{"compound": "ZrTaS4", "space_group": "No. 12", "method": "r²SCAN+rVV10", "bare intraband plasma frequency ħω_p [eV]": 3.43, "minimum principal-axis bare plasma energy ħω_p,min [eV]": 1.09, "lowest plasmon frequency [eV]": 1.28, "width of the transparent window on the high-energy side of the plasmon [eV]": 0.22, "solar absorptance α_s (opaque) [%]": 63, "visible light transmittance of a 10 nm film [%]": 40}
{"compound": "Nb2Fe5SiB2", "space_group": "P4/mbm", "method": "r2SCAN meta-GGA", "bare intraband plasma frequency ħω_p [eV]": 2.22, "minimum principal-axis bare plasma energy ħω_p,min [eV]": 1.25, "solar absorptance α_s (opaque) [%]": 46, "visible light transmittance of a 10 nm film [%]": 14, "hyperbolic bandwidth [eV]": 0.00, "average interband contribution to Im(ε) in the 800–2500 nm range": 20}